DFT results

BEEF-vdW on rev-vdW-DF2 geometries predicts that an ordered monolayer of the thiol C18H38S (R-SH → RS* + H*, R = octadecyl, H* on a surface anion) on bare anatase TiO2(101) (remark: not checked against measurements; a small difference, which magnifies errors; at one density or more, not every molecule is bonded to the surface; at one density or more, protons moved, so the layer isn't quite the equation's product) has a reaction energy per added molecule (on going from 3.45 to 5.17 per nm², negative if favourable) of -1.4 eV.

optB88-vdW on rev-vdW-DF2 geometries predicts that an ordered monolayer of the alkene C4H8 (Si-H* + R-CH=CH2 → Si-CH2CH2R*, R = ethyl) on Si(111):H (1 H per topmost Si) (remark: not checked against measurements; a small difference, which magnifies errors) has a reaction energy per added molecule (on going from 3.13 to 3.91 per nm², negative if favourable) of -1.8 eV and a reaction energy per added molecule (on going from 3.91 to 5.21 per nm², negative if favourable) of -0.6 eV.

HSE06-D3(BJ)//r²SCAN+rVV10 gives an inhibitor layer of butanethiol (bound by BuSH + NH2* → C4H9S* + NH3) on amorphous Si2N2O with 1.7 NH2, 3.4 OH and 3.4 NH per nm² (1.18 nm² cell) (remark: r2SCAN+rVV10 missed its lab check on layers' densities and losses; another form might fill its gaps; one patch of a glass that a learned potential made; the slab has a lower form; this layer may not form) a reaction energy per added molecule (from 0.8 to 1.7 per nm²) of -0.26 eV.

optB88-vdW//r²SCAN+rVV10 gives an inhibitor layer of dichlorodimethylsilane (bound by SiMe2Cl2 → SiC2H6* + 2 Cl*) on clean W(110) (cell footprint 1.48 nm²) (remark: r2SCAN+rVV10 missed its lab check on layers' densities and losses; its electronic state is in doubt) a reaction energy per added molecule (from 0 to 0.7 per nm²) of -3.00 eV, a reaction energy per added molecule (from 0.7 to 1.3 per nm²) of -3.12 eV, a reaction energy per added molecule (from 1.3 to 2 per nm²) of -2.81 eV and a reaction energy per added molecule (from 2 to 2.7 per nm²) of -0.21 eV.

optB88-vdW//r²SCAN+rVV10 predicts that an inhibitor layer of HCOOH (bound by HCOOH → CHO2* + ½ H2) on bare TiN(100) (1.78 nm² cell) (remark: r2SCAN+rVV10 missed its lab check on layers' densities and losses; its electronic state is in doubt) has a reaction energy per added molecule (from 3.9 to 4.5 per nm²) of -2.37 eV, a reaction energy per added molecule (from 4.5 to 5 per nm²) of -2.36 eV, a reaction energy per added molecule (from 5 to 5.6 per nm²) of -2.25 eV and a reaction energy per added molecule (from 5.6 to 6.2 per nm²) of -0.18 eV.

r²SCAN+rVV10 on rev-vdW-DF2 geometries gives an ordered monolayer of the sulfonic acid C12H26O3S (R-SO3H → RSO3* + H*, R = dodecyl, H* on a surface anion) on bare monoclinic HfO2(-111) substrate (remark: not checked against measurements; a small difference, which magnifies errors) a reaction energy per added molecule (on going from 2.29 to 4.58 per nm², negative if favourable) of -2.6 eV.

optB88-vdW//r²SCAN+rVV10 predicts that an inhibitor layer of 1-hexene (bound by BuCHCH2 → C6H11* + ½ H2) on clean Ru(0001) (cell footprint 1.57 nm²) (remark: r2SCAN+rVV10 missed its lab check on layers' densities and losses) has a reaction energy per added molecule (from 0 to 0.6 per nm²) of -1.45 eV, a reaction energy per added molecule (from 0.6 to 1.3 per nm²) of -1.45 eV, a reaction energy per added molecule (from 1.3 to 1.9 per nm²) of -1.49 eV, a reaction energy per added molecule (from 1.9 to 2.5 per nm²) of -1.27 eV, a reaction energy per added molecule (from 2.5 to 3.2 per nm²) of -0.69 eV and a reaction energy per added molecule (from 3.2 to 3.8 per nm²) of -1.35 eV.

RPBE//r²SCAN+rVV10 gives an inhibitor layer of thiophene (bound by thiophene → C4H4S*) on clean Mo(110) (cell footprint 1.54 nm²) (remark: r2SCAN+rVV10 missed its lab check on layers' densities and losses) a reaction energy per added molecule (from 0 to 0.7 per nm²) of -2.62 eV, a reaction energy per added molecule (from 0.7 to 1.3 per nm²) of -2.57 eV and a reaction energy per added molecule (from 1.3 to 2 per nm²) of -2.39 eV.

HSE06-D3(BJ)//r²SCAN+rVV10 gives an inhibitor layer of acetic acid (bound by AcOH + OH* → C2H3O2* + H2O) on amorphous WO3 with 4.1 OH/nm² (model of the native oxide on W) (cell footprint 1.46 nm²) (remark: r2SCAN+rVV10 missed its lab check on layers' densities and losses; another form might fill its gaps; one patch of a glass that a learned potential made) a reaction energy per added molecule (from 2.7 to 3.4 per nm²) of 0.43 eV and a reaction energy per added molecule (from 3.4 to 4.1 per nm²) of 0.68 eV.

ωB97M-V//r²SCAN+rVV10 predicts that an inhibitor layer of methanesulfonic acid (bound by MeSO3H + OH* → CH3SO3* + H2O) on amorphous Al2O3 with 7.2 OH/nm² (cell footprint 1.11 nm²) (remark: r2SCAN+rVV10 missed its lab check on layers' densities and losses; one patch of a glass that a learned potential made; the slab has a lower form) has a reaction energy per added molecule (from 0 to 0.9 per nm²) of -1.51 eV, a reaction energy per added molecule (from 0.9 to 1.8 per nm²) of -1.25 eV, a reaction energy per added molecule (from 1.8 to 2.7 per nm²) of -0.76 eV, a reaction energy per added molecule (from 2.7 to 3.6 per nm²) of -0.83 eV and a reaction energy per added molecule (from 3.6 to 4.5 per nm²) of 0.04 eV.

HSE06-D3(BJ)//r²SCAN+rVV10 predicts that an inhibitor layer of benzoic acid (bound by PhCOOH + OH* → C7H5O2* + H2O) on amorphous SiO2 with 4.1 OH/nm² (cell footprint 1.45 nm²) (remark: r2SCAN+rVV10 missed its lab check on layers' densities and losses; one patch of a glass that a learned potential made; the slab has a lower form) has a reaction energy per added molecule (from 0 to 0.7 per nm²) of -0.49 eV, a reaction energy per added molecule (from 0.7 to 1.4 per nm²) of -0.16 eV, a reaction energy per added molecule (from 1.4 to 2.1 per nm²) of 0.06 eV, a reaction energy per added molecule (from 2.1 to 2.8 per nm²) of -0.01 eV, a reaction energy per added molecule (from 2.8 to 3.4 per nm²) of 0.04 eV and a reaction energy per added molecule (from 3.4 to 4.1 per nm²) of 0.58 eV.

rev-vdW-DF2 predicts that an ordered monolayer of the phosphonic acid C4H11O3P (R-PO(OH)2 → RPO3H* + ½ H2, R = butyl) on bare Cu(100) (remark: not checked against measurements; a small difference, which magnifies errors; at one density or more, a proton has passed between the heads, so the equation gives their average form) has a reaction energy per added molecule (on going from 4.51 to 5.26 per nm², negative if favourable) of -1.8 eV.

r²SCAN+rVV10 predicts that an inhibitor layer of methanesulfonic acid (bound by MeSO3H + NH2* → CH3SO3* + NH3) on amorphous Si3N4 with 4.3 NH2 and 4.3 NH per nm² (1.16 nm² cell) (remark: this method missed its lab check on layers' densities and losses; one patch of a glass that a learned potential made; the slab has a lower form) has a reaction energy per added molecule (from 0 to 0.9 per nm²) of -1.12 eV, a reaction energy per added molecule (from 0.9 to 1.7 per nm²) of -1.02 eV, a reaction energy per added molecule (from 1.7 to 2.6 per nm²) of -0.85 eV, a reaction energy per added molecule (from 2.6 to 3.4 per nm²) of -0.85 eV and a reaction energy per added molecule (from 3.4 to 4.3 per nm²) of -0.06 eV.

BEEF-vdW on rev-vdW-DF2 geometries predicts that an ordered monolayer of the carboxylic acid C9H18O2 (R-COOH → RCOO* + ½ H2, R = octyl) on clean Ag(111) (remark: not checked against measurements; a small difference, which magnifies errors) has a reaction energy per added molecule (on going from 3.97 to 4.63 per nm², negative if favourable) of 0.0 eV and a reaction energy per added molecule (on going from 4.63 to 5.56 per nm², negative if favourable) of 0.0 eV.

optB88-vdW on rev-vdW-DF2 geometries gives an ordered monolayer of the thiol C8H18S (R-SH → RS* + ½ H2, R = octyl) on bare Pt(111) (remark: not checked against measurements; a small difference, which magnifies errors) a reaction energy per added molecule (on going from 3.75 to 4.28 per nm², negative if favourable) of -1.7 eV and a reaction energy per added molecule (on going from 4.28 to 5.00 per nm², negative if favourable) of -1.5 eV.

rev-vdW-DF2 predicts that an ordered monolayer of the phosphonic acid C10H6F17O3P (R-PO(OH)2 → RPO3H* + H*, R = 1H,1H,2H,2H-perfluorodecyl, H* on a surface anion) on bare monoclinic ZrO2(-111) (remark: not checked against measurements; a small difference, which magnifies errors; at one density or more, protons moved, so the layer isn't quite the equation's product) has a reaction energy per added molecule (on going from 2.25 to 3.38 per nm², negative if favourable) of -2.5 eV.

optB88-vdW on rev-vdW-DF2 geometries predicts that an ordered monolayer of the silanetriol C8H20O3Si (O-H* + R-Si(OH)3 → O-Si(OH)2R* + H2O, R = octyl) on 4H-SiC(0001), with one OH on each top Si atom (remark: not checked against measurements; on the hexagonally stacked one of this polytype's two terraces; the silanes aren't cross-linked; a small difference, which magnifies errors) has a reaction energy per added molecule (on going from 3.49 to 4.07 per nm², negative if favourable) of -1.6 eV and a reaction energy per added molecule (on going from 4.07 to 4.88 per nm², negative if favourable) of 2.1 eV.